Computed values

Cd3HgS2Te2 in R3m, Cl atom occupying a S lattice site (Cl_S) (next to 4 Cd), on 1 of 8 sublattice sites by DFT-PBEsol => calculated energy separation between the highest filled and lowest empty states 0.000 eV
Cu6InGa in P-6m2 by DFT-PBEsol => electronic density of states near the Fermi level (within about 0.4 eV) 0.300 states/eV per atom